First-principles data

| Formula | Symmetry | System | Functional | Surface energy per unit area [J m⁻²] |
|---|---|---|---|---|
| MgCd3Se2Te2 | P3m1 | (11-20) surface, 6.8 Å film | DFT-PBE | 0.2 |